DFT results

At the rev-vdW-DF2 level, CH3C(CH2)CH2 on W(110) shows a nearest surface W distance from adsorbate C of 2.17 Å, a nearest surface W distance from adsorbate H of 2.08 Å, a largest C-H bond length inside the adsorbate of 1.16 Å and a longest C-C bond length in the adsorbate of 1.50 Å.